{"compound": "Ba2SrWO6", "space_group": "I4/m", "system": "(100) surface, ending in O over O and Ba2SrWO2", "method": "DFT (r2SCAN)", "E_SS − E_V (filled surface states) [eV]": 0.60, "average surface stress (f_xx + f_yy)/2 (positive in tension) [N/m]": 0.3}
{"compound": "MnSeO3", "space_group": "P21/c", "system": "(010) surface, ending in Se (out of SeO) over half a plane of Mn2O4, O (out of SeO), O, Mn, O, SeO, SeO, O, Mn, O and SeO", "method": "r²SCAN+U", "E_SS − E_V (filled surface states) [eV]": 0.24, "average surface stress (f_xx + f_yy)/2 (positive in tension) [N/m]": 0.0}
{"compound": "CsSbS2", "space_group": "P21/c, #14", "system": "(010)-oriented surface, terminated by S over Sb", "method": "r²SCAN+rVV10", "E_SS − E_V (filled surface states) [eV]": 0.19, "average surface stress (f_xx + f_yy)/2 (positive in tension) [N/m]": 0.2}
{"compound": "SrMg2As2", "space_group": "P-3m1, #164", "system": "(10-12)-oriented surface, terminated by As over Mg", "method": "r²SCAN+rVV10", "E_SS − E_V (filled surface states) [eV]": 0.15, "average surface stress (f_xx + f_yy)/2 (positive in tension) [N/m]": 0.1}